DFT results

Compound & Symmetry & Case & Functional & Remark & Result \\
\hline
ZnTa2O6 (zinc tantalate) & P42/mnm, No. 136 & point defect Cr_{Zn}, 1 in 4 & r²SCAN+rVV10 & - & net spin magnetisation per cell 3.927 μB; largest on-site spin moment 2.937 μB \\
RbGeFBr2 & P21/m, No. 11 & neutral point defect V_{Br}, 40-atom cell & r²SCAN+D3(BJ) & - & net spin magnetisation per cell 1 μB \\
ScNbO4 & C2/m & Fe substituting for Sc, 1 in 6 & DFT-r2SCAN & - & net spin magnetisation per cell 5 μB; largest on-site spin moment 4.004 μB \\
cubic barium disilicide & - & point defect Re_{Si}, 1 in 16 & DFT-r2SCAN & doubtful: the moment doesn't fit the electron count, so bands are partly filled on this k-mesh & net spin magnetisation per cell 0.805 μB; largest on-site spin moment 0.325 μB \\
CsAsH2 & Cm, No. 8 & neutral point defect V_{As}, 48-atom cell & DFT-HSE06 & doubtful & net spin magnetisation per cell 1 μB \\
awaruite (FeNi3) & - & point defect Rh_{Ni}, 1 in 24 & MS1 & doubtful & net spin magnetisation per cell 43.03 μB \\
chalcopyrite silver indium diselenide & - & point defect Ta_{Ag}, 1 in 8 & SCAN+rVV10 & doubtful: the moment doesn't fit the electron count, so bands are partly filled on this k-mesh & net spin magnetisation per cell 0.815 μB; largest on-site spin moment 0.672 μB \\
RuLa2NaO6 & P21/c, No. 14 & point defect Sr_{La}, 1 in 8 & HISS & not the ground state & net spin magnetisation per cell 11 μB; largest on-site spin moment 1.937 μB \\
Hf3SnO8 & P2 & Bi substituting for Hf (site 1 of 3), 1 in 6 & mTASK & - & net spin magnetisation per cell 1 μB; largest on-site spin moment 0.199 μB \\
MgSrCs2Br6 & Fm-3m, No. 225 & point defect La_{Sr}, 25% La & r²SCAN+D3(BJ) & - & net spin magnetisation per cell 0.979 μB; largest on-site spin moment 0.448 μB \\
SnHfS3Se & P3m1, No. 156 & point defect As_{S} (site 4 of 6), 1 in 18 & r²SCAN+D3(BJ) & doubtful: the moment doesn't fit the electron count, so bands are partly filled on this k-mesh & net spin magnetisation per cell 0.824 μB; largest on-site spin moment 0.286 μB \\
Li4NpO5 & I4/m & neutral O vacancy (next to 5 Li and 1 Np), 30-atom cell & PBEsol+SOC & doubtful: the moment doesn't fit the electron count, so bands are partly filled on this k-mesh & net spin magnetisation per cell 4.049 μB; largest on-site spin moment 1.963 μB; largest single-atom μ_orb (magnitude) 1.954 μB \\
CuSrNaF6 & P312, No. 149 & neutral point defect Sr_{i}, 27-atom cell & DFT-r2SCAN & - & net spin magnetisation per cell 4 μB; largest on-site spin moment 1.232 μB \\
Al3P2As & P-4m2, No. 115 & neutral point defect V_{Al} (site 4 of 4), 48-atom cell & DFT (LDA) & doubtful & net spin magnetisation per cell 0.002 μB; largest on-site spin moment 0.000 μB \\
Al3InP2As2 & P-4m2, No. 115 & point defect Be_{Al} (next to 2 As and 2 P), 1 in 12 & r²SCAN+rVV10 & doubtful & net spin magnetisation per cell 0.398 μB; largest on-site spin moment 0.053 μB \\
Hf2N2Se & P63/mmc, No. 194 & point defect Ge_{N}, 1 in 16 & rev-vdW-DF2 & - & net spin magnetisation per cell 0.900 μB; largest on-site spin moment 0.159 μB \\
scheelite-type barium tungstate & - & point defect Sc_{Ba}, 1 in 8 & BEEF-vdW & - & net spin magnetisation per cell 1.002 μB; largest on-site spin moment 0.393 μB \\
Mo2TlO2Cl7 & P-1, No. 2 & point defect Sb_{Mo} (5-fold site), 1 in 8 & DFT (LDA) & - & net spin magnetisation per cell 7 μB; largest on-site spin moment 0.786 μB \\
ZnNiLa2O6 & C2/m, No. 12 & neutral point defect H_{i}, 40-atom cell & r²SCAN+rVV10 & - & net spin magnetisation per cell 1 μB; largest on-site spin moment 0.820 μB \\
Cu2Ba2SSe2 & C2/m, No. 12 & point defect Ni_{Cu}, 1 in 8 & DFT-PBEsol & - & net spin magnetisation per cell 1 μB; largest on-site spin moment 0.616 μB \\
Mg3BN3 (magnesium boron nitride) & P4/mmm, No. 123 & point defect Sb_{Mg} (5-fold site), 1 in 24 & EV93 & doubtful & net spin magnetisation per cell 0.002 μB; largest on-site spin moment 0.001 μB \\
CrCsSe2 & R-3m, No. 166 & neutral point defect V_{Se}, 52-atom cell & DFT-r2SCAN & - & net spin magnetisation per cell 41 μB; largest on-site spin moment 3.493 μB \\
VMgI4 & - & neutral point defect Vac_{I} (next to 2 Mg and 1 V) in a sheet, 36-atom cell & DFT-PBEsol & - & net spin magnetisation per cell 19 μB; largest on-site spin moment 2.991 μB \\
4H-tin(IV) sulfide & - & point defect Cd_{Sn}, 1 in 18 & rVV10 & - & net spin magnetisation per cell 2 μB; largest on-site spin moment 0.188 μB \\
Zn4SeTe3 & P3m1, No. 156 & neutral point defect Zn_{i}, 32-atom cell & PBEsol+U & - & net spin magnetisation per cell 0.001 μB; largest on-site spin moment 0.000 μB \\
AgCo4Hf & F-43m, No. 216 & point defect Rh_{Co}, 1 in 16 & DFT-r2SCAN & doubtful & net spin magnetisation per cell 22.53 μB \\
CaOCl & - & neutral point defect V_{Cl} in a sheet, 24-atom cell & DFT (LDA) & doubtful & net spin magnetisation per cell 0.000 μB; largest on-site spin moment 0.000 μB \\
MoWS3Se & Imm2, No. 44 & point defect Bi_{Mo} (site 1 of 2), 1 in 4 & rVV10 & doubtful & net spin magnetisation per cell 0.249 μB; largest on-site spin moment 0.062 μB \\
AlSc3O6 & Cmc21, No. 36 & point defect Cl_{O} (site 2 of 4), 1 in 24 & DFT-r2SCAN & - & net spin magnetisation per cell 1 μB; largest on-site spin moment 0.133 μB \\
Mo3VSe8 & P-6m2 & neutral Mo vacancy (site 1 of 2), 36-atom cell & rVV10 & doubtful & net spin magnetisation per cell 2.457 μB \\
Mn3Al8CdSi & Cm & middle pair & DFT-PBEsol & doubtful: the moment doesn't fit the electron count, so bands are partly filled on this k-mesh & net spin magnetisation per cell 3.364 μB; largest on-site spin moment 1.249 μB \\
Al2B5N7 & R3m, No. 160 & point defect C_{N} (site 4 of 7), 3.57% C & rev-vdW-DF2 & doubtful & net spin magnetisation per cell 0.163 μB; largest on-site spin moment 0.016 μB \\